We ran r2SCAN+rVV10 on the band of the symmetric Mo-F stretch of F bonded to Mo (mixed with the motion of the slab's own bonds; one mode per cell) at the reacting site after the step N-H* + MoF6 → N-MoF5* + HF on β-Si3N4(0001) (NH2: 6.0 nm⁻², NH: 6.0 nm⁻²) (1.5 nm² supercell) (remark: other bonds also changed, which the equation doesn't show; the product may have lower forms; less sure, as it couples to atoms that were held) and found that its contribution of the assigned motion to the band is 40 %.
When the band of the Hf-N stretch of N bonded to two C and Hf (mixed with the torsion of CH3 bonded to N; one mode per cell) at the reacting site after the step SiMe2(NMe2)2 → SiMe2(NMe2)* + NMe2* on bare monoclinic HfO2(-111) (1.3 nm² cell) is calculated with r2SCAN+rVV10 (remark: the product may have lower forms; less sure, as it couples to atoms that were held), the contribution of the assigned motion to the band is 33 %.